Simulation summary

At the r2SCAN level, InAgKF6 (space group C2) shows an effective density of valence states at 300 K of 5.8e+20 per cm³, a distance to the next valence band of its spin of 1.04 eV and a distance to the valence top of the other spin of 0.31 eV.
At the r²SCAN+rVV10 level, C18H10F4 (space group P-1) shows an energy above hull of 233 meV/atom, a cohesive energy of 5.42 eV/atom and a density of 1.62 g/cm³.
At the r²SCAN+rVV10 level, CeSr2LiSe4 (space group P2/m) shows an electron density of states mass of 0.76 m_e, an effective density of conduction states at 300 K of 1.7e+19 per cm³, a distance to the next conduction band of its spin of 0.39 eV, a hole density of states mass of 18 m_e, an effective density of valence states at 300 K of 1.9e+21 per cm³ and a distance to the next valence band of its spin of 1.17 eV.
At the r2SCAN level, Zn5Te4S (space group Imm2) shows a r2SCAN gap without the coupling of 1.51 eV.
According to r²SCAN+rVV10, NpIClF (space group R3m) has an other spins edge below the valence band top of 0.92 eV and an other spins edge above the conduction band bottom of 0.79 eV.
At the r2SCAN level, Ni3Co2 (space group R-3m) shows a states at the Fermi level per eV per atom of its element (Co 3d) of 0.96 and a states at the Fermi level per eV per atom of its element (Ni 3d) of 0.82.
According to r2SCAN, Y2Mn2C3 (space group C2/m) has a log moment slope with log volume of 2.56 and a hydrostatic bulk modulus of 133 GPa.
At the r2SCAN level, SnPtSrGe2 (space group I4mm) (remark: metallic, and in good metals electrons carry most of the heat) shows a bulk over shear modulus of 3.00, a longitudinal sound speed of 3.85 km/s, a transverse sound speed of 1.85 km/s, a mean sound speed of 2.08 km/s, a Debye temperature of 219 K and a minimum lattice thermal conductivity of 0.53 W/(m K).
At the r²SCAN+rVV10 level, C10H6AgNO2 (space group P-1) shows a nearest neighbours (C–H) of 1.08 Å, a nearest neighbours (C–O) of 1.25 Å, a nearest neighbours (C–N) of 1.31 Å, a nearest neighbours (C–C) of 1.37 Å and a nearest neighbours (Ag–O) of 2.18 Å.
According to r²SCAN+U, CoZnRb2F6 (space group Fm-3m) has a net moment of 0.00 μB/atom.
At the r2SCAN level, Ho2Co12P7 (space group P-6) shows a plasma frequency of 1.44 eV, a rms Fermi velocity of 1.51 ×10⁵ m/s, a resistivity times mean free path of 37.9 ×10⁻¹⁶ Ω m², a lowest plasma frequency of 1.14 eV, a highest plasma frequency of 1.91 eV and a resistivity times mean free path along best axis of 20.6 ×10⁻¹⁶ Ω m².
According to r²SCAN+rVV10, LuAgRb2I6 (space group Fm-3m) has a nearest neighbours (Lu–I) of 2.94 Å, a nearest neighbours (Ag–I) of 2.97 Å and a nearest neighbours (Rb–I) of 4.18 Å.